Calculated properties

Crystal & Space group & System & Theory & Remark & Result \\
\hline
amorphous HfO₂ with 6.7×10¹⁴ OH/cm² & - & reaction O-H* + Hf(NMe2)4 → O-Hf(NMe2)3* + HNMe2 (Hf(NMe2)4 = tetrakis(dimethylamido)hafnium) at a full inhibitor layer of trichloro(propyl)silane (bound by Si(nPr)Cl3 + H* → SiC3H7Cl2* + HCl; 2.5 per nm²), less one molecule per cell,, A = 1.19 nm² per cell & r2SCAN+rVV10 & not checked against measurements; a surface atom is drawn up, over an unknown barrier; one patch of a glass that a learned potential made & reaction energy (from the separated reactants to the adsorbed products) -1.21 eV; reaction energy (from the separated reactants to the separated products) -0.38 eV \\
yttrium–iridium neutral-atom pair in isolation & - & head-on approach along the lowest potential curve found, at the stated c.m. energy & scalar-relativistic LDA & not checked against measurements; lacks spin-orbit coupling, which matters here & distance of closest approach (at 1 eV) 1.636 Å; distance of closest approach (at 3 eV) 1.602 Å; distance of closest approach (at 10 eV) 1.514 Å; distance of closest approach (at 30 eV) 1.371 Å; distance of closest approach (at 100 eV) 1.158 Å \\
uncovered (111) face of copper & - & band of the bend of CH bonded to two C (mixed with the bend of CH bonded to two C and Cu; the 6th highest in wavenumber of 8 such; one mode per cell) at the reacting site after the step aniline → NHPh* + H* (aniline dissociates at a bond to H), in-plane cell area of 0.9 nm² & r2SCAN+rVV10 & not checked against measurements; the product may have lower forms & infrared intensity (per cell, field normal to the surface) 0.3 km/mol \\
cubic GaAs & - & titanium substitutional on gallium & DD-RSH-CAM & this method missed its lab check on levels & emission width at 300 K (hole capture at charge -1) 0.19 eV \\
gas-phase dissociation V(OMe) → V + OCH3 & - & - & r2SCAN-D4//ωB97X-D3(BJ) & not checked against measurements; a ground state's spin is unsure & bond dissociation energy at 0 K 4.36 eV \\
wurtzite AlN doped with 16.7% La on the cation sites & - & (0001) layer, +2% biaxial strain, one quasi-random Al₄₀La₈N₄₈ structure, lowest polarization-inversion path found with no constraint on the path, 48 formula units & r2SCAN+rVV10 & - & volume per cation site (at the transition state) 24.39 Å³; c/a ratio (at the transition state) 1.553; theoretical band gap (at the transition state) 2.61 eV \\
clean (0001) facet of Ru & - & reaction Hf(MeCp)2Me(OMe) → C14H19HfO* + H* (by C-H scission; Hf(MeCp)2Me(OMe) = methoxo(methyl)bis(methylcyclopentadienyl)hafnium) at a full inhibitor layer of 3-hexyne (bound by hexyne → C6H9* + ½ H2; 3.2 per nm²), 1.57 nm² supercell, gas pressure 10 Pa & transition-state theory on optB88-vdW//r2SCAN+rVV10 & not checked against measurements; a product has no bond to the surface, and might desorb; assumes that the H is carried off; with estimated vibrations & log10 of the net rate per site in s⁻¹, ignoring competing reactions (150 °C) -18.2; log10 of the net rate per site in s⁻¹, ignoring competing reactions (250 °C) -15.6; log10 of the net rate per site in s⁻¹, ignoring competing reactions (350 °C) -13.8 \\
amorphous InGaZnO4 of low density (5.24 g/cm³) & - & In atom (neighbours O at 2.07, 2.08, 2.16 and 2.18 Å; nearest metal In at 3.15 Å; 1.9 Å from the defect) at an O vacancy (charge +1; the missing O was bonded to 2 In and 1 Ga; nearest metals In at 1.9 Å, In at 2.0 Å, Ga at 2.1 Å, Ga at 2.9 Å and In at 3.5 Å) & HSE06 on r2SCAN geometries & not checked against measurements; a learned potential made the glass; this method's Ga and In couplings were 30 to 70% too small in two measured radicals; the isotropic part lacks core polarization; this form is never the stable one in HSE06 & isotropic ¹¹⁵In hyperfine coupling 1107 MHz; principal ¹¹⁵In hyperfine value (smallest in size) 1044 MHz; principal ¹¹⁵In hyperfine value (middle in size) 1050 MHz; principal ¹¹⁵In hyperfine value (largest in size) 1226 MHz \\
interstitial O in amorphous In-Ga-Zn oxide (In:Ga:Zn = 1:1:2) & - & charge 0, as a peroxide ion, with O bonded to Zn at 1.96 Å, In at 2.16 Å, and O bonded to Zn at 2.00 Å, Zn at 2.25 Å & DFT (r2SCAN) & a learned potential made the glass & O-O bond length 1.479 Å; highest harmonic wavenumber of the defect's atoms, with the host held 883 cm-1; mean Bader charge of that O -0.70 e \\
uncovered (111) face of rhodium & - & Cl atom (bonded to 3 Rh of the surface; one of 3 alike) of reacted PCl3 (split into P (on Rh) and 3 × Cl (on Rh)), θ = 1.01 nm⁻² & PBEsol ΔSCF on r2SCAN+rVV10 geometries & its lab check passed, but had no case like this; other products may be lower & core-level Cl 2p3/2 binding energy (from the Fermi level, calibrated to one measured line) 198.65 eV \\
reactant complex (RC) for the abstraction SnCl₄(g) + SiH₃(g) → SnCl₃(g) + SiH₃Cl(g) & - & spin doublet & PBE0-D3(BJ)//ωB97X-D3(BJ) & not checked against measurements & enthalpy at 298 K relative to the separated reactants -18.4 kJ/mol \\
AlIr & Pm3̄m & substitutional W on the Al sublattice at an anti-phase boundary on (110), displacement vector 1/2[11̄1], after lateral displacement from the ideal structure & PBEsol on r2SCAN geometries & not checked against measurements; the reference site may not be converged & segregation energy (on the site nearest the fault plane, negative if bound) -1.717 eV \\
free-standing (100) slab of monoclinic (P21/c) ZrO₂ with 6 cation layers & - & 28 Å² surface cell, 1 H₂O added to each of the top and bottom faces & r2SCAN+rVV10 & not checked against measurements & mean cation Bader charge in cation layer 1 (counted from the surface, mean of both faces) 2.64 e; mean cation Bader charge in cation layer 2 (counted from the surface, mean of both faces) 2.67 e; mean cation Bader charge in cation layer 3 (counted from the surface, mean of both faces) 2.67 e \\
a-In-Al-Zn-O with an In:Al:Zn atomic ratio of 3:1:2 & - & - & hybrid DFT (HSE06) & a learned potential made the glass; not checked against measurements; this method's gaps are too narrow, to judge by measurements on In-Ga-Zn oxides; larger cells give narrower gaps & theoretical gap with tail states 2.45 eV \\
amorphous Ru₃₇Ta₃₇N₂₆ with one Ru atom replaced by Mo & - & averaged over the different sites & DFT (r2SCAN) & not checked against measurements; a learned potential made the glass; only 2 sites gave a value; sites were chosen for an easy hop of the host's atom & binding energy to a neighbouring Ru vacancy (positive if they attract) 0.18 eV; barrier to hop into a neighbouring Ru vacancy 1.04 eV; activation energy of the vacancy hop relative to Ru's own (barrier difference less binding) -0.60 eV \\
α-BeO & - & oxygen monovacancy (V_O), defect charge q = 0, orientation-averaged & r2SCAN + T-matrix and Boltzmann transport & this method missed its lab check; a lower structure may have been missed; this charge state may not be the stable one & lattice thermal conductivity at 300 K (1e17 defects/cm³) 353 W/(m K); lattice thermal conductivity at 300 K (1e18 defects/cm³) 351 W/(m K); lattice thermal conductivity at 300 K (1e19 defects/cm³) 330 W/(m K); lattice thermal conductivity at 300 K (1e20 defects/cm³) 226 W/(m K); lattice thermal conductivity at 300 K (1e21 defects/cm³) 96.8 W/(m K) \\
MoOF adsorbed on Mo(111) & - & - & optB88-vdW//rev-vdW-DF2 & the same calculation in rev-vdW-DF2 missed its lab check on binding energies & harmonic free energy of adsorption at 10 Pa (200 °C) -4.99 eV; harmonic free energy of adsorption at 10 Pa (300 °C) -4.69 eV; harmonic free energy of adsorption at 10 Pa (400 °C) -4.40 eV \\
amorphous SiO₂ with 4.1×10¹⁴ OH/cm² & - & reaction [C4H6O2]H* + RuO4 → [C4H6O2]ORuO2(OH)* at a full inhibitor layer of butanoic acid (bound by nPrCOOH + OH* → C4H7O2* + H2O; 3.4 per nm²), less one molecule per cell,, 1.45 nm² supercell, gas pressure 10 Pa & transition-state theory on rev-vdW-DF2//r2SCAN+rVV10 & not checked against measurements; one patch of a glass that a learned potential made; the slab has a lower form; with estimated vibrations & Arrhenius activation energy of the reaction from the adsorbed state (250 °C) 0.96 eV; log10 of the rate constant of the reaction from the adsorbed state in s⁻¹ (250 °C) 3.0; log10 of the reverse rate constant in s⁻¹ (250 °C) 1.0; log10 of the reaction probability per collision (250 °C) -10.8 \\
gas-phase dissociative electron attachment e⁻ + TiCl3(NEt2) → TiCl3⁻ + NEt2 & - & - & PBE0-D3(BJ)//ωB97X-D3(BJ) & not checked against measurements & thermochemical threshold energy at 0 K 0.97 eV \\
wurtzite ZnO doped with 8.33% Ca on the cation sites & - & σ = 0, single SQS configuration, Zn₄₄Ca₄O₄₈ & r2SCAN+rVV10 & - & effective coordination number of Zn 4.0; mean bond length of Zn 1.971 Å; effective coordination number of Ca 4.0; mean bond length of Ca 2.199 Å; effective coordination number of O 3.9; mean bond length of O 1.979 Å \\
aqueous cleavage of the Si-O bond of SiH2(OH)-OSiH3 (a cluster model of hydrogen silsesquioxane) by acid hydrolysis with H3O⁺ & - & 3 added explicit waters, c(etchant) = 1 mol/L, along the associative path & r2SCAN-D4/SMD//B3LYP-D4 & this method missed its lab check; probably too high, as the hydronium must stay beside the bond & Gibbs energy barrier at 25 °C (largest rise from the reactants or any minimum reached first) 77.8 kJ/mol; log10 of the Eyring rate per bond in s⁻¹ (25 °C, 1 mol/L of etchant) -0.8 \\
the (10-15) twin boundary in WC-type TaN & - & - & DFT-PBEsol & not checked against measurements & work of separation 4.95 J/m² \\
wurtzite ZnO & P63mc & Cu on Zn's site next to interstitial H, charge +1, spin 1/2, about Cs symmetry, nucleus: O with 1 Cu at 1.90 Å and 3 Zn at 2.02 Å, 1.9 Å from the atom with the most spin & hybrid DFT (HSE06) & - & isotropic ¹⁷O hyperfine coupling a -43.7 MHz; axial ¹⁷O hyperfine coupling b (A∥ = a + 2b) -20.3 MHz; quadrupole coupling eQVzz/h of ¹⁷O -3.07 MHz; field-gradient asymmetry η 0.11; net spin on the atom (in its Voronoi cell) 0.116 electrons; net s spin on the atom (in its PAW sphere) 0.006 electrons \\
isolated slab with 6 metal-atom layers built from bulk ferroelectric Pca21 Hf₀.₅Zr₀.₅O₂ in the (001) orientation & - & [001] polar axis, alternating Hf/Zr cation planes, OH⁻ adsorption on the positive face and H⁺ adsorption on the negative face, 1 of each per 53 Å² (1×2) cell & r2SCAN+rVV10 & not checked against measurements; sensitive to the arrangement of H; the k-mesh can miss a band edge & ionisation energy (polarization's positive face) 7.97 eV; ionisation energy (polarization's negative face) 6.94 eV; electron affinity (polarization's positive face) 3.99 eV; electron affinity (polarization's negative face) 2.95 eV; theoretical band gap (counting any surface states) 3.98 eV \\
amorphous indium gallium zinc oxide with an atomic ratio of In:Ga:Zn = 4:1:1 & - & In atom (bonded to 6 O at 2.12 to 2.44 Å), defect-free, melt-quenched sample 4 & HSE06 on r2SCAN geometries & such values missed their lab check, which had only other elements; a learned potential made the glass & quadrupole coupling C_Q of ¹¹⁵In 284 MHz \\
the reaction CoH(PF3)4* → Co(PF3)4* + H* on Al/Co-terminated CoAl(110) & - & - & RPBE//rev-vdW-DF2 & this method puts whole depositions too far uphill & reaction energy (each species adsorbed separately) -0.24 eV \\
Ba-substituted perovskite SrTiO₃ (5 Ba on Sr sites per 8 formula units) & - & Cm (No. 8), single SQS cell at zero stress, a ≤ b ≤ c in the pseudocubic setting & r2SCAN+rVV10 & not checked against measurements; omits the quantum motion that keeps real SrTiO3 non-polar; includes local shifts around the defects & mean polar displacement of Ti along a 0.084 Å; mean polar displacement of Ti along b 0.085 Å; mean polar displacement of Ti along c 0.085 Å \\
polar orthorhombic (space group No. 29) Hf₀.₅Zr₀.₅O₂ co-substituted with Al (3.12% of cation sites) and Y (3.12% of cation sites) plus compensating O-site vacancies (1.56% of O sites) & - & σ = 0, single SQS configuration, Hf₁₅Zr₁₅AlYO₆₃ & DFT (r2SCAN) & not checked against measurements & Hill bulk modulus 199 GPa; Hill shear modulus 100 GPa \\
dissociation of [PdCl₃(H₂O)]⁻ into [PdCl₃(OH)]²⁻ and H⁺ in water & - & - & PBE0-D3(BJ)/SMD//B3LYP-D4 with no outer waters and a literature proton hydration energy & the same calculation in ωB97M-V/SMD missed its lab check; the method's mean absolute error on like measurements is 4.1 log units & pKa at 25 °C 12.5 \\
c-Si & - & beryllium interstitial defect, charge +2, atom: Si with 4 Si at 2.38 Å and 1 Be at 2.40 Å, 2.4 Å from the defect & r2SCAN ΔSCF & such values missed their lab check; one k-point can split like atoms by about 0.3 eV; the frozen core may make Si's shifts 10 to 20% too large & core-level Si 2p binding-energy shift (relative to the perfect crystal) 0.95 eV; initial-state part of the Si 2p shift (relative to the perfect crystal) 0.98 eV; final-state (screening) part of the Si 2p shift (relative to the perfect crystal) -0.03 eV \\
bixbyite Y₂O₃ & - & fluorine substitutional on oxygen & DFT (r2SCAN) & - & unpaired electrons (charge +1) 0.0; unpaired electrons (charge 0) 1 \\
post-reactive complex for ZrF₄ + AlI₃ → ZrF₃I + AlFI₂ (ligand exchange, gas phase) & - & S = 0 & ωB97X-D3(BJ) & - & entropy at 298 K and 1 bar relative to the separated reactants -159.7 J/(mol K); F-Al distance (additional bond between the two reactants) 1.79 Å; F-Al Mayer bond order (additional bond between the two reactants) 0.66; total Hirshfeld charge on the first reactant's atoms -0.06 e \\